Calculated properties

r2SCAN run on rhombohedral BaTi₄S₈ in R-3m, rhombohedral finished: lattice constant a = 6.884 Å, lattice constant c = 22.86 Å
PET-OMat-S (machine-learned potential) run on MnGaAl in P42/mmc, neutral Ga vacancy, 24-atom cell, from the pure elements finished: formation energy = 2.67 eV
PET-MAD-S 1.6 (machine-learned potential) run on Ba4SrPbCa2Se6S2 in P1 finished: formation energy = -2.16 eV per atom
PBEsol run on cubic MnCo₃Se₄ in P-43m, cubic, neutral Mn_Co center, calculated in a cell of 32 atoms finished: density of states within about 0.4 eV of the Fermi level = 0.907 states/eV per atom, spin polarisation near the Fermi level = -0.61 %, net spin moment of the cell = 7.301 μB, largest spin moment on one atom = 2.258 μB
TM run on tetragonal Hf₄ZrCu(110) in P4/mmm, tetragonal, 8.8 Å thin film finished: calculated band gap = 0.00 eV
LDA run on cubic Ag₃InTiSe₄ in P-43m, cubic finished: hole mass (harmonic mean over directions) = 0.568 m_e
HSE06 run on rhombohedral LiNbO₃ in R3c, rhombohedral, Si_Li center, 1-in-8 replacement (remark: doubtful: it includes the strain energy of another functional's geometry) finished: substitution energy = 3.09 eV
r2SCAN run on trigonal NbS in P3m1, trigonal, Hf_Nb center, 1-in-18 replacement finished: density of states within about 0.4 eV of the Fermi level = 0.574 states/eV per atom
MS-B86bl run on monoclinic Cu₃O₂F₂(010) in P2₁/c, monoclinic, 12.0 Å thin film finished: electron affinity = 4.92 eV
PBEsol run on cubic HfFeRhAl(110) in F-43m, cubic, 4.3 Å thin film finished: work function = 4.22 eV
TPSS run on cubic TaFe₄In in F-43m, cubic, neutral In_Ta center, 24 atoms per supercell, pure elements as reference (remark: doubtful: it includes the strain energy of another functional's geometry) finished: formation energy = 1.09 eV
PBEsol+DMFT run on tetragonal TiTaIr₂ in P4/mmm, tetragonal finished: largest lasting moment of a d shell in the paramagnet = 0.089 μB, largest instantaneous moment of a d shell = 1.561 μB, mass enhancement of the quasiparticles = 1.057
r2SCAN run on tetragonal BaIrRhSi₂ in I-4m2, tetragonal finished: volume = 20.6 Å³ per atom
r2SCAN run on La3Ti2N6 in I4/mmm finished: formation energy = -1.64 eV per atom
r2SCAN run on tetragonal Hf₄CuZn(101) in P4/mcc, tetragonal, 5.9 Å thin film finished: work function = 3.77 eV
PBEsol run on tetragonal SrCo₂PAs in I4mm, tetragonal, Zn_Co center, 1-in-10 replacement finished: substitution energy = 1.22 eV
r2SCAN run on monoclinic Ca₅MgTe₄S₂ in C2/m, monoclinic finished: mean distance from S to its 6 nearest neighbours = 2.950 Å, mean distance from Te to its 6 nearest neighbours = 3.120 Å
PBEsol run on CdNi3O4 in Pm-3n finished: volume = 9.8 Å³ per atom
LDA run on orthorhombic Zr₃GaO(100) in Cmcm, orthorhombic, 6.9 Å thin film finished: density of states within about 0.2 eV of the Fermi level = 0.817 states/eV per atom
r2SCAN run on SnCl2 in C2/m, sheet, 1 layer finished: hole mass (harmonic mean over directions) = 2.184 m_e
HSE06 run on orthorhombic Lu₂InF₇ in Cmmm, orthorhombic finished: onset of strong absorption (10 per μm) = 5.579 eV, reflectance at 589 nm = 5.628 %, refractive index at 589 nm = 1.622, extinction coefficient at 589 nm = 0.000, refractive index at 193 nm = 1.839, extinction coefficient at 193 nm = 0.876
PBEsol run on monoclinic PtPdTe₂Se₂(010) in Pc, monoclinic, 6.5 Å thin film finished: surface energy = 0.36 J/m²
r²SCAN+SOC run on WSb2S in C2/m, (110) surface, 15.6 Å film (remark: doubtful: it includes the strain energy of another functional's geometry) finished: surface energy = 0.86 J/m²
r2SCAN run on hexagonal CrRu₂(10-10) in P6₃/mmc, hexagonal, 10.7 Å thin film (remark: doubtful) finished: work function = 4.23 eV
MACE-MPA-0 (machine-learned potential) run on tetragonal ZrAu in P4/nmm, tetragonal, In_Au center, 1-in-16 replacement finished: substitution energy = 0.93 eV
r2SCAN run on LaY₃In₂, thin (110)-oriented layer, film thickness ca. 9 Å, Miller–Bravais indices {10-10} in the hexagonal parent, Pb substitution at the outermost In positions finished: work function = 3.39 eV
r²SCAN+D3(BJ)-ATM run on Ga8P2As3Sb3 in Pm, Ge substituting for Ga (site 1 of 8), 1 in 16 (remark: doubtful) finished: substitution energy = 1.40 eV
HSEsol run on monoclinic Pd₅AuIn₆(001) in P2/m, monoclinic, 14.0 Å thin film finished: calculated band gap = 0.00 eV
HSE12 run on orthorhombic PtSnS(100) in Pca2₁, orthorhombic, 15.3 Å thin film finished: calculated band gap = 0.64 eV
r2SCAN run on orthorhombic Li₂SiO₃(110) in Cmc2₁, orthorhombic, 14.0 Å thin film finished: electron affinity = 1.06 eV
r2SCAN run on Ba2PdSe in R-3m, (11-20) surface, 6.8 Å film finished: ionization energy = 3.10 eV
PET-OMat-S (machine-learned potential) run on tetragonal Tl₂ZnSnSe₄ in I-42m, tetragonal finished: volume = 28.7 Å³ per atom